First-principles data

NbInF3 (Pm-3m) (in the VInF3 lattice) was studied in r2SCAN meta-GGA (remark: doubtful: a missing or small moment may come from starting with too little spin, or none), where its density of states within about 0.4 eV of the Fermi level equals 1.019 states/eV per atom.
Within DFT (PBEsol), Ta6W5Ru (Immm) is found to have a density of states within about 0.4 eV of the Fermi level of 0.538 states/eV per atom.
Sr4In2Zn6Sn3Ge5 (Fmm2) ((001) in-plane biaxial strain of +1.5%, no out-of-plane cell relaxation) was studied in r2SCAN meta-GGA, where its density of states within about 0.4 eV of the Fermi level equals 0.196 states/eV per atom, its energy relative to the unstrained cell equals 4.315 meV/atom and its mean in-plane stress, positive in tension equals 1.881 GPa.
Within DFT (PBEsol), Mn2Co3Ga (P-3m1) (remark: doubtful) is found to have a density of states within about 0.4 eV of the Fermi level of 0.718 states/eV per atom.
Y2NiPdAs2 (Pmc2_1) (uniaxial strain ε = -0.8% along [010]) was studied in r2SCAN meta-GGA, where its density of states within about 0.4 eV of the Fermi level equals 0.365 states/eV per atom, its energy relative to the unstrained cell equals 0.498 meV/atom and its uniaxial stress, positive in tension equals -1.148 GPa.
Within WC, Cu7S5SeTe (R3m) (P = 12 GPa) is found to have a density of states within about 0.4 eV of the Fermi level of 0.617 states/eV per atom.
Within r2SCAN meta-GGA, Nb2CoIrNi8 (P-4m2) (uniaxial strain ε = +0.8% along [100]) is found to have a density of states within about 0.4 eV of the Fermi level of 0.747 states/eV per atom, a spin polarisation near the Fermi level of -23.08 % and a largest spin moment on one atom of 1.830 μB.
Within optB86b-vdW, Ti8Al4CN3 (P-3m1) (uniaxial strain ε = -3% along [1-100]) is found to have a density of states within about 0.4 eV of the Fermi level of 0.445 states/eV per atom.
Fe2Pd6Au (Fmmm) (spins alternating (100) planes) was studied in r2SCAN-L, where its density of states within about 0.4 eV of the Fermi level equals 0.923 states/eV per atom and its largest spin moment on one atom equals 3.268 μB.
Within HSE06+D3(BJ), Mo2Re2S7Te (Pm) is found to have a density of states within about 0.4 eV of the Fermi level of 0.343 states/eV per atom.
Within MS-B86bl, Ag5Pt5Sn2 (Pmmm) is found to have a density of states within about 0.4 eV of the Fermi level of 0.465 states/eV per atom.
Ba3Sc2HfO9 (P-3m1) (under biaxial strain of -0.5% in the (0001) plane) was studied in r2SCAN meta-GGA, where its density of states within about 0.4 eV of the Fermi level equals 0.792 states/eV per atom, its energy relative to the unstrained cell equals 0.699 meV/atom and its mean in-plane stress, positive in tension equals -1.212 GPa.
La2RhIn8 (P4/mmm) ([001], [110] shear strain component = +1.5%) was studied in optB88-vdW, where its density of states within about 0.4 eV of the Fermi level equals 0.436 states/eV per atom.
Within DFT (PBEsol), NbCoGe (Pnma) (in the MnCoGe lattice) is found to have a density of states within about 0.4 eV of the Fermi level of 0.641 states/eV per atom.
Au5Co (Cmmm) (AFM, alternating (010) planes) was studied in DFT (PBEsol), where its density of states within about 0.4 eV of the Fermi level equals 0.917 states/eV per atom, its largest spin moment on one atom equals 1.803 μB and its energy relative to the ferromagnetic start equals 53.09 meV per Co atom.
Zn5Ir6Al (Immm) (uniaxial ε_[100] = +2%, ε_⊥ = 0) was studied in r2SCAN meta-GGA, where its density of states within about 0.4 eV of the Fermi level equals 0.670 states/eV per atom, its energy relative to the unstrained cell equals 6.279 meV/atom and its uniaxial stress, positive in tension equals 7.272 GPa.